DFT results

We ran scalar-relativistic r²SCAN on an isolated pair of neutral In and La atoms (lowest electronic state found, relative to the separate atoms) (remark: not checked against measurements; r2SCAN's free La atom has a configuration that isn't the lowest in CCSD(T)) and found that its interaction energy (1.1 Å apart) is 191.9 eV, its interaction energy (1.2 Å apart) is 128.1 eV, its interaction energy (1.3 Å apart) is 87.76 eV, its interaction energy (1.4 Å apart) is 61.10 eV, its interaction energy (1.5 Å apart) is 42.70 eV and its interaction energy (1.6 Å apart) is 29.63 eV.

We ran scalar-relativistic MP2 on an isolated system of one neutral magnesium atom and one neutral arsenic atom (zero of energy at infinitely separated atoms, lowest electronic state obtained) (remark: not checked against measurements) and found that its interaction energy (0.6 Å apart) is 470.7 eV, its interaction energy (0.7 Å apart) is 276.5 eV, its interaction energy (0.8 Å apart) is 164.2 eV, its interaction energy (0.9 Å apart) is 101.4 eV, its interaction energy (1 Å apart) is 65.53 eV and its interaction energy (1.1 Å apart) is 44.10 eV.

When an isolated system of one neutral gallium atom and one neutral tin atom (zero of energy at infinitely separated atoms, lowest electronic state obtained) is calculated with scalar-relativistic MP2 (remark: not checked against measurements), the interaction energy (1.4 Å apart) is 27.17 eV, the interaction energy (1.5 Å apart) is 17.30 eV, the interaction energy (1.6 Å apart) is 10.90 eV, the interaction energy (1.8 Å apart) is 3.583 eV, the interaction energy (2 Å apart) is 0.407 eV and the interaction energy (2.2 Å apart) is -1.233 eV.

We ran scalar-relativistic r²SCAN on an isolated system of one neutral argon atom and one neutral rubidium atom (zero of energy at infinitely separated atoms, lowest electronic state obtained) (remark: not checked against measurements) and found that its interaction energy (0.2 Å apart) is 12075.8 eV, its interaction energy (0.25 Å apart) is 7386.5 eV, its interaction energy (0.3 Å apart) is 4824.6 eV, its interaction energy (0.35 Å apart) is 3342.1 eV, its interaction energy (0.4 Å apart) is 2415.4 eV and its interaction energy (0.45 Å apart) is 1742.9 eV.

We ran scalar-relativistic r²SCAN on an isolated pair of neutral Fe and Zr atoms (lowest electronic state found, relative to the separate atoms) (remark: not checked against measurements; r2SCAN's free Zr atom has a configuration that isn't the lowest in CCSD(T)) and found that its interaction energy (1.5 Å apart) is 1.367 eV, its interaction energy (1.6 Å apart) is -1.180 eV and its interaction energy (1.8 Å apart) is -2.744 eV.

We ran scalar-relativistic PBE0 on an isolated system of one neutral iodine atom and one neutral mercury atom (zero of energy at infinitely separated atoms, lowest electronic state obtained) (remark: not checked against measurements) and found that its interaction energy (0.4 Å apart) is 9009.8 eV, its interaction energy (0.45 Å apart) is 6314.5 eV, its interaction energy (0.5 Å apart) is 4584.6 eV, its interaction energy (0.6 Å apart) is 2578.4 eV, its interaction energy (0.7 Å apart) is 1498.6 eV and its interaction energy (0.8 Å apart) is 907.4 eV.

When an isolated system of one neutral titanium atom and one neutral lead atom (zero of energy at infinitely separated atoms, lowest electronic state obtained) is calculated with scalar-relativistic PBE0 (remark: not checked against measurements; lacks spin-orbit coupling, which matters here), the interaction energy (1 Å apart) is 190.5 eV, the interaction energy (1.1 Å apart) is 127.1 eV, the interaction energy (1.2 Å apart) is 85.74 eV, the interaction energy (1.3 Å apart) is 57.98 eV, the interaction energy (1.4 Å apart) is 39.26 eV and the interaction energy (1.5 Å apart) is 26.12 eV.

We ran scalar-relativistic CCSD(T) on an isolated system of one neutral titanium atom and one neutral germanium atom (zero of energy at infinitely separated atoms, lowest electronic state obtained) (remark: not checked against measurements; less sure, as one determinant describes the pair poorly) and found that its interaction energy (1.3 Å apart) is 27.17 eV and its interaction energy (1.4 Å apart) is 17.44 eV.

When an isolated system of one neutral manganese atom and one neutral indium atom (zero of energy at infinitely separated atoms, lowest electronic state obtained) is calculated with scalar-relativistic LDA (remark: not checked against measurements), the interaction energy (1.3 Å apart) is 41.76 eV, the interaction energy (1.4 Å apart) is 27.20 eV, the interaction energy (1.5 Å apart) is 17.39 eV, the interaction energy (1.6 Å apart) is 10.73 eV, the interaction energy (1.8 Å apart) is 3.504 eV and the interaction energy (2 Å apart) is 0.465 eV.

When an isolated pair of neutral S and Sn atoms (lowest electronic state found, relative to the separate atoms) is calculated with scalar-relativistic LDA (remark: not checked against measurements), the interaction energy (1.2 Å apart) is 51.71 eV, the interaction energy (1.3 Å apart) is 32.86 eV, the interaction energy (1.4 Å apart) is 19.69 eV, the interaction energy (1.5 Å apart) is 10.49 eV, the interaction energy (1.6 Å apart) is 4.160 eV and the interaction energy (1.8 Å apart) is -2.857 eV.

We ran scalar-relativistic LDA on an isolated system of one neutral helium atom and one neutral argon atom (zero of energy at infinitely separated atoms, lowest electronic state obtained) (remark: the same calculation in r2SCAN missed its lab check on noble gases' repulsion below 80 eV) and found that its interaction energy (0.6 Å apart) is 75.96 eV, its interaction energy (0.7 Å apart) is 49.00 eV, its interaction energy (0.8 Å apart) is 34.61 eV, its interaction energy (0.9 Å apart) is 25.61 eV, its interaction energy (1 Å apart) is 18.79 eV and its interaction energy (1.1 Å apart) is 13.76 eV.

When an isolated pair of neutral Ar and W atoms (lowest electronic state found, relative to the separate atoms) is calculated with scalar-relativistic LDA (remark: not checked against measurements; lacks spin-orbit coupling, which matters here), the interaction energy (1.6 Å apart) is 10.72 eV, the interaction energy (1.8 Å apart) is 4.295 eV, the interaction energy (2 Å apart) is 1.714 eV, the interaction energy (2.2 Å apart) is 0.804 eV, the interaction energy (2.4 Å apart) is 0.384 eV and the interaction energy (2.6 Å apart) is 0.111 eV.

We ran scalar-relativistic PBE0 on an isolated pair of neutral Be and Re atoms (lowest electronic state found, relative to the separate atoms) (remark: not checked against measurements) and found that its interaction energy (0.15 Å apart) is 8811.1 eV, its interaction energy (0.2 Å apart) is 4854.2 eV, its interaction energy (0.25 Å apart) is 2951.3 eV, its interaction energy (0.3 Å apart) is 1928.7 eV, its interaction energy (0.35 Å apart) is 1315.2 eV and its interaction energy (0.4 Å apart) is 919.6 eV.

We ran scalar-relativistic Hartree-Fock on an isolated pair of neutral Ne and Te atoms (lowest electronic state found, relative to the separate atoms) (remark: not checked against measurements) and found that its interaction energy (0.2 Å apart) is 9399.3 eV, its interaction energy (0.25 Å apart) is 5791.2 eV, its interaction energy (0.3 Å apart) is 3834.2 eV, its interaction energy (0.35 Å apart) is 2676.8 eV, its interaction energy (0.4 Å apart) is 1915.2 eV and its interaction energy (0.45 Å apart) is 1384.9 eV.

We ran scalar-relativistic MP2 on an isolated pair of neutral Co and Cs atoms (lowest electronic state found, relative to the separate atoms) (remark: not checked against measurements) and found that its interaction energy (1 Å apart) is 150.6 eV, its interaction energy (1.1 Å apart) is 92.11 eV, its interaction energy (1.2 Å apart) is 56.58 eV, its interaction energy (2.2 Å apart) is 0.260 eV and its interaction energy (2.4 Å apart) is -0.390 eV.

When an isolated pair of neutral Y and Ir atoms (lowest electronic state found, relative to the separate atoms) is calculated with scalar-relativistic r²SCAN (remark: not checked against measurements), the interaction energy (0.35 Å apart) is 10135.3 eV, the interaction energy (0.4 Å apart) is 6972.3 eV, the interaction energy (0.45 Å apart) is 4894.8 eV, the interaction energy (0.5 Å apart) is 3461.6 eV, the interaction energy (0.6 Å apart) is 1843.7 eV and the interaction energy (0.7 Å apart) is 1061.4 eV.

We ran scalar-relativistic LDA on an isolated system of one neutral sodium atom and one neutral yttrium atom (zero of energy at infinitely separated atoms, lowest electronic state obtained) (remark: not checked against measurements) and found that its interaction energy (3 Å apart) is -0.535 eV.

When an isolated pair of neutral N and Hg atoms (lowest electronic state found, relative to the separate atoms) is calculated with scalar-relativistic PBE0 (remark: not checked against measurements), the interaction energy (1.1 Å apart) is 38.37 eV, the interaction energy (1.2 Å apart) is 23.70 eV, the interaction energy (1.3 Å apart) is 14.54 eV, the interaction energy (1.4 Å apart) is 8.863 eV, the interaction energy (1.5 Å apart) is 5.402 eV and the interaction energy (1.6 Å apart) is 3.349 eV.

When an isolated system of one neutral fluorine atom and one neutral cobalt atom (zero of energy at infinitely separated atoms, lowest electronic state obtained) is calculated with scalar-relativistic PBE0 (remark: not checked against measurements), the interaction energy (0.9 Å apart) is 48.80 eV, the interaction energy (1 Å apart) is 27.50 eV, the interaction energy (1.1 Å apart) is 14.11 eV, the interaction energy (1.2 Å apart) is 5.954 eV, the interaction energy (1.3 Å apart) is 1.150 eV and the interaction energy (1.4 Å apart) is -1.581 eV.

We ran scalar-relativistic MP2 on an isolated system of one neutral iodine atom and one neutral iridium atom (zero of energy at infinitely separated atoms, lowest electronic state obtained) (remark: not checked against measurements) and found that its interaction energy (0.5 Å apart) is 4368.2 eV, its interaction energy (0.6 Å apart) is 2439.4 eV, its interaction energy (0.7 Å apart) is 1409.1 eV, its interaction energy (0.8 Å apart) is 837.4 eV, its interaction energy (0.9 Å apart) is 518.1 eV and its interaction energy (1 Å apart) is 328.7 eV.

We ran scalar-relativistic r²SCAN on an isolated pair of neutral Tc and Cs atoms (lowest electronic state found, relative to the separate atoms) (remark: not checked against measurements; r2SCAN's free Tc atom has a configuration that isn't the lowest in CCSD(T)) and found that its interaction energy (1.1 Å apart) is 178.2 eV, its interaction energy (1.2 Å apart) is 117.9 eV, its interaction energy (1.3 Å apart) is 77.73 eV, its interaction energy (1.4 Å apart) is 51.10 eV, its interaction energy (1.5 Å apart) is 33.47 eV and its interaction energy (1.6 Å apart) is 21.74 eV.

When an isolated system of one neutral phosphorus atom and one neutral nickel atom (zero of energy at infinitely separated atoms, lowest electronic state obtained) is calculated with scalar-relativistic ωB97M-V (remark: not checked against measurements), the interaction energy (1.1 Å apart) is 31.73 eV, the interaction energy (1.2 Å apart) is 19.14 eV, the interaction energy (1.3 Å apart) is 11.17 eV, the interaction energy (1.4 Å apart) is 5.915 eV, the interaction energy (1.5 Å apart) is 2.480 eV and the interaction energy (1.6 Å apart) is 0.361 eV.

We ran scalar-relativistic r²SCAN on an isolated system of one neutral krypton atom and one neutral gold atom (zero of energy at infinitely separated atoms, lowest electronic state obtained) (remark: not checked against measurements) and found that its interaction energy (0.8 Å apart) is 627.6 eV, its interaction energy (0.9 Å apart) is 385.9 eV, its interaction energy (1 Å apart) is 239.9 eV, its interaction energy (1.1 Å apart) is 151.6 eV, its interaction energy (1.2 Å apart) is 97.30 eV and its interaction energy (1.3 Å apart) is 63.19 eV.

When an isolated system of one neutral carbon atom and one neutral thallium atom (zero of energy at infinitely separated atoms, lowest electronic state obtained) is calculated with scalar-relativistic ωB97M-V (remark: not checked against measurements; lacks spin-orbit coupling, which matters here), the interaction energy (1.4 Å apart) is 8.101 eV, the interaction energy (1.5 Å apart) is 4.410 eV, the interaction energy (1.6 Å apart) is 2.073 eV, the interaction energy (1.8 Å apart) is -0.893 eV and the interaction energy (2 Å apart) is -2.185 eV.

When an isolated system of one neutral arsenic atom and one neutral lutetium atom (zero of energy at infinitely separated atoms, lowest electronic state obtained) is calculated with scalar-relativistic Hartree-Fock (remark: not checked against measurements), the interaction energy (1.4 Å apart) is 34.29 eV, the interaction energy (1.5 Å apart) is 23.14 eV, the interaction energy (1.6 Å apart) is 15.62 eV, the interaction energy (1.8 Å apart) is 6.526 eV, the interaction energy (2 Å apart) is 1.979 eV and the interaction energy (2.2 Å apart) is 0.005 eV.

We ran scalar-relativistic Hartree-Fock on an isolated system of one neutral nitrogen atom and one neutral osmium atom (zero of energy at infinitely separated atoms, lowest electronic state obtained) (remark: not checked against measurements) and found that its interaction energy (0.2 Å apart) is 8344.9 eV, its interaction energy (0.25 Å apart) is 5118.2 eV, its interaction energy (0.3 Å apart) is 3336.2 eV, its interaction energy (0.35 Å apart) is 2236.2 eV, its interaction energy (0.4 Å apart) is 1542.2 eV and its interaction energy (0.45 Å apart) is 1096.2 eV.

We ran scalar-relativistic MP2 on an isolated pair of neutral Ne and I atoms (lowest electronic state found, relative to the separate atoms) (remark: not checked against measurements) and found that its interaction energy (0.2 Å apart) is 9516.3 eV, its interaction energy (0.25 Å apart) is 5864.1 eV, its interaction energy (0.3 Å apart) is 3888.6 eV, its interaction energy (0.35 Å apart) is 2716.5 eV, its interaction energy (0.4 Å apart) is 1939.8 eV and its interaction energy (0.45 Å apart) is 1401.8 eV.

We ran scalar-relativistic LDA on an isolated pair of neutral Ne and Ca atoms (lowest electronic state found, relative to the separate atoms) (remark: not checked against measurements) and found that its interaction energy (0.125 Å apart) is 10077.3 eV, its interaction energy (0.15 Å apart) is 7380.8 eV, its interaction energy (0.2 Å apart) is 4281.1 eV, its interaction energy (0.25 Å apart) is 2678.2 eV, its interaction energy (0.3 Å apart) is 1789.7 eV and its interaction energy (0.35 Å apart) is 1267.4 eV.

When an isolated system of one neutral bromine atom and one neutral bismuth atom (zero of energy at infinitely separated atoms, lowest electronic state obtained) is calculated with scalar-relativistic PBE0 (remark: not checked against measurements), the interaction energy (0.35 Å apart) is 9933.4 eV, the interaction energy (0.4 Å apart) is 6869.0 eV, the interaction energy (0.45 Å apart) is 4841.4 eV, the interaction energy (0.5 Å apart) is 3455.7 eV, the interaction energy (0.6 Å apart) is 1878.4 eV and the interaction energy (0.7 Å apart) is 1102.2 eV.

We ran scalar-relativistic r²SCAN on an isolated pair of neutral N and Re atoms (lowest electronic state found, relative to the separate atoms) (remark: not checked against measurements) and found that its interaction energy (0.2 Å apart) is 8255.1 eV, its interaction energy (0.25 Å apart) is 5050.0 eV, its interaction energy (0.3 Å apart) is 3287.2 eV, its interaction energy (0.35 Å apart) is 2203.5 eV, its interaction energy (0.4 Å apart) is 1517.5 eV and its interaction energy (0.45 Å apart) is 1075.9 eV.

We ran scalar-relativistic MP2 on an isolated system of one neutral silver atom and one neutral rhenium atom (zero of energy at infinitely separated atoms, lowest electronic state obtained) (remark: not checked against measurements; lacks spin-orbit coupling, which matters here) and found that its interaction energy (1.8 Å apart) is 7.820 eV, its interaction energy (2 Å apart) is 2.542 eV, its interaction energy (2.2 Å apart) is 0.242 eV and its interaction energy (2.4 Å apart) is -0.673 eV.

When an isolated system of one neutral helium atom and one neutral iridium atom (zero of energy at infinitely separated atoms, lowest electronic state obtained) is calculated with scalar-relativistic CCSD(T) (remark: not checked against measurements; lacks spin-orbit coupling, which matters here; less sure, as one determinant describes the pair poorly), the interaction energy (1.5 Å apart) is 1.486 eV and the interaction energy (2.2 Å apart) is 0.454 eV.